First-principles data

SrCuBi [P63/mmc], Co-for-Cu substitution, 1-in-8 replacement / HSE06 (remark: doubtful: it includes the strain energy of another functional's geometry) / substitution energy: 0.83 eV
V2Ir9Zn [P4/mmm], Cr-for-vanadium substitution, 1-in-8 replacement / r2SCAN / substitution energy: 1.54 eV
LaYAuSi3 [Fmmm], Cu substituting for Au, 1 in 4 / r2SCAN / substitution energy: 0.50 eV
BaSrPdAg [F-43m], Ni substituting for Ag, 1 in 8 / WC (remark: doubtful: it includes the strain energy of another functional's geometry) / substitution energy: 1.22 eV
FeRh4Si2 [R-3m], Zn substituting for Fe, 1 in 4 / r2SCAN / substitution energy: -0.43 eV
NbWMoSe6 [Cm], Bi-for-Se substitution (site 3 of 6), 1-in-18 replacement / rev-vdW-DF2 (remark: doubtful: it includes the strain energy of another functional's geometry) / substitution energy: 2.21 eV
LiNbO3-type zinc metatitanate, Ca-for-Zn substitution, 1-in-8 replacement / LDA (remark: doubtful: it includes the strain energy of another functional's geometry) / substitution energy: -3.68 eV
Ti3TaIn2C2 [P3m1], Nb substituting for Ta, 1 in 4 / r2SCAN+SOC (remark: doubtful: it includes the strain energy of another functional's geometry) / substitution energy: -0.05 eV
1T-niobium disulfide, N-for-S substitution, 1-in-18 replacement / rVV10 / substitution energy: 0.83 eV
Y2Ir3Ga [P63/mmc], Zn-for-Ga substitution, 1-in-6 replacement / OFR2 (remark: doubtful: it includes the strain energy of another functional's geometry) / substitution energy: 0.75 eV
CuInSiSe4 [I-4], Ga substituting for Si, 1 in 5 / r2SCAN / substitution energy: 0.20 eV
Mg5Zn3O8 [P2/m], Ga substituting for Mg (site 3 of 3), 1 in 10 / r2SCAN+rVV10 / substitution energy: 4.51 eV